Calculated properties

crystal; space group; system; functional; volume of the crystal at 1400 K from ab initio molecular dynamics [Å^3/atom]
LaNiSi; I41md; temperature: 1400, phases: both; r2SCAN; 21.39